Calculated properties

Q: What does DFT (r2SCAN) give for the Mo-F complex (substitutional Mo and off-center substitutional F on two Ru sites) in Ru (No. 194) (3.43 Å pair in a 96-site cell, parent sites 3.79 Å apart, 2 host atoms common to both first shells, F–Ru coordination number 3)?
A: The minimum F-Ru distance is 2.15 angstrom and the F off-site displacement is 0.72 angstrom.